Task: estimate the DFT-r2SCAN result for a neutral N vacancy defect (site 5 of 6) in Nb₃TiHf₂N₆ (space group P3m1) (supercell of 48 atoms).
Answer: mean radial displacement of the defect's first coordination shell (positive outward) 0.011 angstrom and maximum host-atom displacement 0.083 angstrom